Calculated properties

Task: estimate the B3LYP-D4/C-PCM result for the third intermediate in the aqueous cleavage of the Si-O bond of SiF3-OSn(OH)3 (a cluster model of a silicate of Sn) by water (3 further explicit waters, in pure water, associative path; at this point: adduct).
Answer: Si–O_LG distance (LG: leaving group) 1.795 Å

Q: What does harmonic transition-state theory on optB88-vdW//rev-vdW-DF2 give for surface scission of the Al–N(CH$_{3}$)$_{3}$ bond, Al(N(CH$_{3}$)$_{3}$)* → Al* + N(CH$_{3}$)$_{3}$*, on RuAl(110) with mixed Al/Ru termination (remark: the same calculation in rev-vdW-DF2 missed its lab check on barriers)?
A: The log10(k$_{1}$/s⁻¹), forward step, T = 200 °C is 6.1, the log10(k$_{1}$/s⁻¹), forward step, T = 300 °C is 7.3, the log10(k$_{1}$/s⁻¹), forward step, T = 400 °C is 8.2 and the log10 of the backward rate constant in site⁻¹ s⁻¹ at 300 °C and unit coverages is 8.8.

Q: What does DFT (r2SCAN) give for an O atom (bonded to 1 Ga and 3 Zn; 2.83 Å from the defect) at an O vacancy holding two H (charge 0; as two H on metals; the missing O was bonded to 1 Ga and 3 Zn; nearest metals Ga at 1.6 Å, Zn at 2.1 Å, Zn at 2.2 Å, Zn at 3.0 Å and Zn at 3.5 Å) in amorphous gallium zinc oxide with an atomic Ga:Zn ratio of 1:5 (remark: such values missed their lab check; a learned potential made the glass; includes a lasting rearrangement of the glass)?
A: The ¹⁷O quadrupolar coupling constant C_Q is 3.25 MHz and the electric field gradient asymmetry parameter is 0.34.

Task: estimate the r2SCAN+rVV10 result for an O vacancy with 2 H atoms added near the interface between amorphous Al$_{2}$O$_{3}$ and monolayer MoS$_{2}$ (1.5 Å deep in a-Al$_{2}$O$_{3}$, measured from interface 1) (remark: one site in one model; includes a wider rearrangement of the stack; a lower structure may be missing; the passivant doesn't stay bonded at the defect; an unsure charge correction; not checked against measurements).
Answer: binding energy (positive if bound) relative to 2 separate atoms of interstitial H 6.5 Å into the amorphous Al2O3 (Fermi level at the VBM of monolayer MoS2) -0.36 eV and binding energy (positive if bound) relative to 2 separate atoms of interstitial H 6.5 Å into the amorphous Al2O3 (Fermi level at mid-gap of monolayer MoS2) -0.36 eV

Task: estimate the r2SCAN+rVV10 result for an N atom (bonded to C and N, and to Ta of the surface) of intact adsorbed benzotriazole on distorted, bare (100) slab of cubic TaN (θ = 0.65 nm⁻²) (remark: the thin slab distorts; the surface is metastable, as it has a lower form).
Answer: interatomic distance between bonded N and C atoms 1.37 Å, N-N bond distance 1.44 Å, bond length between adsorbate N and surface Ta 2.18 Å and Δz above the uppermost heavy atom of the adsorbate-free surface 1.4 Å

Task: estimate the HSE06 ΔSCF on r2SCAN+rVV10 geometries result for a C atom (in C2H5O; bonded to 2 H, O and C) of the adsorbed product of the step OH* + EtOH → OEt* + H2O on hydroxylated bixbyite In2O3(111), with 3.4 bridging OH per nm² (coverage 0.56 per nm²) (remark: the product may have lower forms).
Answer: E$_{B}$(C 1s) (adsorbate-free surface E$_{vac}$ = 0, calibrated to one experimental line) 290.55 eV

Q: What does DFT (r2SCAN) give for a vacancy of Ca next to interstitial H in CaF2 in Fm-3m (charge -1, C2v symmetry)?
A: The H–F separation averaged over 2 neighbours of the defect's hydrogen atom (72-site supercell, single-k-point sampling) is 1.151 Å, the H···F distance from the defect's H to the nearest acceptor it faces (72-site supercell, single k-point) is 1.156 Å and the total spin magnetic moment is 0 μB.

Task: estimate the r2SCAN+rVV10 result for the ligand transfer F* + TiCl4 → Cl* + TiFCl3, which hands Cl to the added Zn atom (originally bonded to 5 F) on ZnF2(110) with one added ZnF2 unit (1.65 nm² cell) (remark: the saddle may be that of another motion).
Answer: r(Cl-Zn) at the TS, bond formed 2.11 Å, r(Ti-F) at the TS, bond formed 1.80 Å, r(Ti-Cl) at the TS, bond broken 4.15 Å, r‡(F-Zn), shorter of two cleaved bonds 2.25 Å, r‡(F-Zn), longer of two cleaved bonds 2.81 Å and minimum possible magnitude of the TS imaginary frequency 24 cm⁻¹

Task: estimate the r2SCAN ΔSCF on r2SCAN+rVV10 geometries result for a C atom (in C2H5Ga; bonded to 3 H and C) of reacted GaEt3 (split into C2H5Ga (on Pt) and 2 × C2H5 (on Pt)) on bare Pt(111) (coverage 0.94 per nm²) (remark: not checked against measurements; other products may be lower).
Answer: initial-state part of the C 1s shift (relative to C bonded to 3 H and C in gaseous GaEt3, after adding the adsorbate-free surface's work function) 1.59 eV

Q: What does DFT (r2SCAN) give for Si at the Zr position adjacent to Si at the Zr position in monoclinic zirconia (charge +1, C1 symmetry, local vibrational mode: the 2nd highest of 3) (remark: its lab check passed, but had no case like this)?
A: The harmonic wavenumber is 901 cm⁻¹, the harmonic mode frequency ω (72-site supercell, Brillouin zone sampled at one point) is 900 cm⁻¹ and the harmonic vibrational wavenumber with ³⁰Si substituted for ²⁸Si at both Si atoms of the defect is 887 cm⁻¹.

Task: estimate the ωB97M-V/SMD//B3LYP-D4 result for the oxidation of the Ge–Si linkage in the SiGe model compound GeH$_{2}$F–SiH$_{3}$ with AcOOH in H2O (stepwise oxidative pathway, 1 M etchant, 3 added explicit waters) (remark: this method missed its lab check; ωB97M-V's barriers for Ge and SiGe are far above those from measured etch rates).
Answer: Gibbs free energy barrier at 25 °C (largest rise from the reactants or any preceding minimum) 91.7 kJ mol⁻¹, base-10 logarithm of the per-bond Eyring rate in s⁻¹ at 25 °C and an etchant concentration of 1 mol L⁻¹ -3.3 and log10 k$_{Eyring}$ (second order, per bond, k in L mol⁻¹ s⁻¹, dilute limit, 25 °C) -3.3

Task: estimate the DFT (r2SCAN) result for C on O's site next to a vacancy of O in HfO2 in Pca21 (charge -2, at a 4-fold site of O, C1 symmetry, local vibrational mode: the only one) (remark: its lab check passed, but had no case like this; may lie within the host's longitudinal optical band).
Answer: change in harmonic wavenumber when the defect's carbon-12 atom is replaced by carbon-13 -25.0 cm⁻¹